Calculated properties

SrNiF4, (010) film, about 7 Å thick (on the ordered crystal's own axes), with Br for the outermost F by GGA-PBEsol -> max. atomic spin moment ms 1.590 μ_B
Cr1 Ge2(001) surface in Pnma, #62, 12.3 Å thick film by GGA-PBEsol -> work function 3.96 eV
Cd2HgTe3 in C2 by HISS -> calculated largest eigenvalue gap in the neighborhood of the Fermi level 1.573 eV, calculated E_gap (HOMO-LUMO) 1.573 eV
Ca1 Pb1(110) surface in P4/mmm, #123, 12.6 Å thick film by MGGAC -> calculated VBM–CBM gap 0.00 eV